Ti2WCo6Ni3 (space group R3m) by DFT-HSE06 => average volume per atom 11.1 Å3/atom
C8H24In2N2 (space group P21/c) by rVV10 (remark: doubtful: two programs disagree under rVV10) => average volume per atom 9.4 Å3/atom
CoIrNiAl (space group Pmmm, no. 47) by DFT-PBEsol => magnetic moment per atom 0.36 μB per atom
SnPt₂S₃Se₃ (space group P3m1, no. 156) by DD-RSH-CAM+SOC => calculated bandgap 1.15 eV
Bi₄Sn₃O₁₂ (space group I4/mmm, no. 139) by HSE06+D3(BJ) => calculated bandgap 2.88 eV
MnSn₂ (space group I4/mcm, no. 140), +2.4% (110) biaxial strain by DFT-HSE06 => magnetic moment per atom 1.30 μB per atom
COTe (space group R3m, no. 160), 2 GPa by rVV10 => calculated minimum direct band gap 2.397 eV
TiPbSe (space group P4/nmm, no. 129) by DFT (LDA) => average volume per atom 20.5 Å3/atom
RhPd₈ (space group I4/mmm, no. 139) by DFT-PBEsol => calculated bandgap 0.00 eV
MnTiSb₂ (space group P3̄m1, no. 164), lattice parameters set to MnHfSb₂ values by HSE12 => density of states within about 0.2 eV of the Fermi energy 0.254 states/eV per atom, spin polarisation of the electronic states near the Fermi level 79.66 %, largest local spin magnetic moment μ_spin 4.580 μ_B
Ti₈AgAuIn₆ (space group I4/mmm, no. 139) by DFT-r2SCAN => average volume per atom 18.4 Å3/atom
CrNi₅Cu₂ (space group I4/mmm, no. 139) by DFT (LDA) => density of states within about 0.2 eV of the Fermi energy 1.161 states/eV per atom, spin polarisation of the electronic states near the Fermi level 30.80 %, largest local spin magnetic moment μ_spin 1.201 μ_B